r2SCAN+rVV10 gives a surface Si atom (bonded to 3 N and H; 0.4 Å below the adsorbate-free surface's top heavy atom) beside reacted SiHMe3 (split into C2H7Si (on N and Si) and CH3 (on Si)) on clean (0001) surface of β-Si3N4 (coverage = 0.67/nm2) (remark: the surface is metastable, as it has a lower form; other products may be lower) a shortest Si–N bond of 1.61 angstrom, a largest bond length d(Si–N) of 1.78 angstrom and a Si–H bond length of 1.62 angstrom.
PBEsol on HSE06 geometries gives Tc on Ti's site in tetragonal SrTiO3 (space group I4/mcm) (charge 0, spin 3/2, about C1 symmetry, nucleus: O with 2 Ti at 1.88 to 2.04 Å and 2 Sr at 2.66 to 2.70 Å, 4.4 Å from the atom with the most spin) (remark: some of the distortion may be the host's own) an isotropic hyperfine parameter a for ¹⁷O of -0.11 MHz, a ¹⁷O anisotropic HFCC A_aniso (A∥ = A_iso + 2A_aniso) of -0.53 MHz, an eQV_zz/h at the ¹⁷O nucleus of -0.45 MHz and a Voronoi spin population of the atom of 0.009 electrons.
HSE06 on r2SCAN geometries gives an O atom (bonded to 1 In, 1 Ga and 2 Zn at 1.87 to 2.24 Å) in amorphous InGaZnO4 (cooled at 3 K/ps) (defect-free, quenched sample 6) (remark: such values missed their lab check; a learned potential made the glass) a ¹⁷O C_Q of -2.89 MHz.
r2SCAN+rVV10 gives an unsupported 6-cation-layer ZrO2 (101) slab cleaved from the tetragonal P42/nmc phase (indices for (a, b, c) = (3.6, 3.6, 5.2) Å, 2 H2O(ads) per 45 Å² on each side) (remark: not checked against measurements) a percentage change from bulk in the separation of cation layers 1 and 2 (labelled from the surface inwards, mean of upper and lower faces) of 2.7 %, a percentage change from bulk in the separation of cation layers 2 and 3 (labelled from the surface inwards, mean of upper and lower faces) of 0.8 % and a percentage change from bulk in the separation of cation layers 3 and 4 (labelled from the surface inwards, mean of upper and lower faces) of 0.6 %.
r2SCAN+rVV10 predicts that the etch step (*As)2(*AsH)GaF → the surface without it + GaF(g) (GaF leaving; once the site has reacted with 1 HF) on adsorbate-free GaAs(110) (in-plane cell area of 1.35 nm²) (remark: a structure isn't fully relaxed; it's only for a move to another site; the saddle may be that of another motion) has a change in the slab's outward dipole per simulation cell on going from the unreacted surface to the saddle point of 0.02 e Å.
transition-state theory on HSE06-D3(BJ)//r2SCAN+rVV10 gives the reaction OH* + phenol → OPh* + H2O (surface group's replacement) on hydroxylated anatase TiO2(001), with 4.7 terminal OH per nm² (1.28 nm² cell) (remark: not checked against measurements) a base-10 logarithm of the rate constant (s⁻¹) at 400 °C, with the adsorbed state as the initial state of 7.2.
HISS gives In on Si's site with added H near the interface of pseudomorphic Si0.75Ge0.25 on Si(001) (3.4 Å deep in Si, measured from interface 1) (remark: one site in one model; one charge is only metastable; the passivant doesn't stay bonded at the defect; the same calculation in HSE06 missed its lab check) a thermodynamic charge-state transition energy (0/-1) from the valence band top of Si0.75Ge0.25 of 2.14 eV and a thermodynamic charge-state transition energy (0/-2) from the valence band top of Si0.75Ge0.25 of 1.45 eV.
B3LYP-D4/C-PCM gives TS1 for HF-induced cleavage of the Si-Si bond of the Si cluster model Si(SiH3)(OH)2-SiH3 in water (2 further explicit waters, etchant at 1 mol/L, associative path; at this point: Si-F forms and 2 H transfers) an internuclear distance of the scissile Si–Si bond to the leaving group of 2.349 angstrom, an absolute value of the imaginary frequency of 501 cm^-1, a bond-forming Si–F distance of 1.939 angstrom and an angle between the forming bond and the leaving-group bond of 82 °.